Computed values

crystal  symmetry  system  expt.  functional  result
Fe2Ni3  C2/m  (100) surface, 10.7 Å film  -  PBEsol  average nearest-neighbor distance 2.408 Å; separation of the film's two opposite outermost atomic planes 9.695 Å; minimum interatomic distance 2.375 Å
cubic diamond (C)  -  -  longitudinal speed of sound 18200 m/s (diamond, natural diamond), transverse speed of sound 12.31 km/s (cubic, 298 K, quasi-isotropic), Debye temperature 2200 K (diamond, single crystal, calorimetric)  PBEsol  polycrystalline longitudinal elastic wave velocity v<sub>l</sub> 18.03 km s⁻¹; transverse wave speed c<sub>T</sub> in a polycrystalline solid 12.19 km s⁻¹; Θ<sub>D</sub> (elastic) 2231 K
ordered In<sub>0.5</sub>Al<sub>0.5</sub>N  P3m1, No. 156  neutral vacant Al site, 36-atom supercell  -  WC  net μ<sub>spin</sub> per cell 2.945 μ_B; highest spin moment of any atom 0.593 μ_B
Bi<sub>2</sub>S<sub>3</sub>  -  two-dimensional structure  -  PBE  average nearest-neighbor distance 2.650 Å; distance between the outermost atomic planes 5.631 Å; a 4.034 Å; b-axis lattice constant 10.41 Å; avg. distance from Bi to its 3 NNs 2.701 Å